DFT results

crystal; system; method; remark; result
a-Ta2O5 with a surface OH coverage of 4.7 per nm²; "reaction O-H* + Hf(NMe2)4 → O-Hf(NMe2)3* + HNMe2 (Hf(NMe2)4 = tetrakis(dimethylamido)hafnium) at a full inhibitor layer of acetic acid (bound by AcOH + OH* → C2H3O2* + H2O; 3.9 per nm²), less one molecule per cell,, surface cell area 1.27 nm²"; optB88-vdW//r2SCAN+rVV10; "not checked against measurements; one patch of a glass that a learned potential made; the slab has a lower form"; energy of the adsorbed products relative to the separated reactants -2.55 eV
Pca2_1 ZrO2 (011) slab in vacuum (8 cation layers); ε_biaxial = -1.5%, bare slab, polar axis ∥ [001], +/− faces defined by as-cut P; r2SCAN+rVV10; "not checked against measurements; the film left that phase as it relaxed, and what it became depends on the search"; "surface excess energy per unit area, averaged over both sides and referenced to the equally strained crystal 1.528 J m⁻²; excess energy over the strain-free bulk monoclinic polymorph (P21/c) 490.1 meV per cation; ΔE_vac (P+ surface minus P− surface) 0.00 eV"